First-principles data

compound  system  theory  remark  result
bond-breaking step that turns adsorbed CH$_{2}$NH$_{2}$ into adsorbed CH$_{2}$NH plus hydrogen adatom on Al/Sc-terminated Al$_{3}$Sc(111)  -  rev-vdW-DF2  not checked against measurements  energy of reaction with all species adsorbed separately -0.58 eV
formation of CH$_{3}$CCHCCH$_{2}$* and O* from adsorbed CH$_{3}$CCHC(CH$_{2}$)O on (010)-oriented ScSi with Sc/Si surface termination (Miller indices for c < a < b)  -  RPBE//rev-vdW-DF2  not checked against measurements; the program warned about an electronic state  energy of reaction with all species adsorbed separately -0.23 eV
dissociation of adsorbed Cu(CH$_{3}$CH(CH$_{3}$)NC(CH$_{3}$)NC(CH$_{3}$)CH$_{3}$) into Cu* and CH$_{3}$CH(CH$_{3}$)NC(CH$_{3}$)NC(CH$_{3}$)CH$_{3}$* on Cu(111)  -  r²SCAN+rVV10//rev-vdW-DF2  this method puts whole depositions too far uphill  energy of reaction with all species adsorbed separately 0.73 eV
methylated amorphous SiO$_{2}$ with 2.8 Si-CH$_{3}$/nm² and 1.4 OH/nm² (model of SiOCH)  reaction CF3C2H4SH → C3H4F3S* + H* (by S-H scission, opening one of the surface's Si-O bonds), 1.45 nm² cell  r²SCAN+rVV10  not checked against measurements; one patch of a glass that a learned potential made; the slab may have a lower form  reaction energy from the separated reactants to the adsorbed products 0.21 eV
the reaction Me-amd* + NH3* → HMe-amd* + NH2* on Rh(111)  HMe-amd: N,N'-dimethylacetamidine, Me-amd: N,N'-dimethylacetamidinate  optB88-vdW//rev-vdW-DF2  not checked against measurements  energy of reaction with all species adsorbed separately 0.26 eV
F-covered W(110) (8.0 F atoms per nm² on the terrace)  etch step *WOF + *F → WOF2(g) (the W is an adatom, and takes F from the terrace), 1.13 nm² cell  RPBE//r²SCAN+rVV10  not checked against measurements  energy of reaction forming the adsorbed product, lowest-energy structure found 0.10 eV
bond-breaking step that turns adsorbed N(CH$_{3}$)$_{2}$ into adsorbed CH$_{3}$NCH$_{2}$ plus hydrogen adatom on Al/Co-terminated CoAl(110)  -  RPBE//rev-vdW-DF2  not checked against measurements  energy of reaction with all species adsorbed separately -0.70 eV
dissociation of adsorbed OSiO into SiO* and O* on Al-terminated θ-CuAl$_{2}$(001)  -  r²SCAN+rVV10//rev-vdW-DF2  not checked against measurements; the surface itself rearranges  energy of reaction with all species adsorbed separately -0.27 eV
SiHCl$_{3}$_ads → SiHCl$_{2}$_ads + Cl_ads on silicon-terminated TaSi$_{2}$(10-12)  -  optB88-vdW//rev-vdW-DF2  not checked against measurements  energy of reaction with all species adsorbed separately -0.84 eV
amorphous Si$_{36}$N$_{22}$C$_{28}$H$_{54}$ (SiCN:H, [H] = 39 at.%)  reaction Si-N + H2 → Si-H + H-N of one molecule with one Si-N bond, at one 1.78 Å bond picked as typical, with the attacked Si bonded to 3 N and 1 C, and the leaving N to 3 Si at angles of 120° and 125° to the bond  PBE0-D3(BJ) on r²SCAN+rVV10 geometries  the same calculation in r2SCAN+rVV10 missed its lab check on reaction energies; the glass is a bond-switching model  energy of the product minus that of the free molecule plus the empty glass 0.87 eV
the reaction Al(CH3)3* + MoO2F2* → Al(CH3)3F* + MoO2F* on Mo(110)  -  rev-vdW-DF2  this method puts whole depositions too far uphill  energy of reaction with all species adsorbed separately -0.10 eV
the reaction CH3N* → CH2N* + H* on Si-terminated hexagonal MoSi2(10-11)  -  RPBE//rev-vdW-DF2  not checked against measurements  energy of reaction with all species adsorbed separately 0.52 eV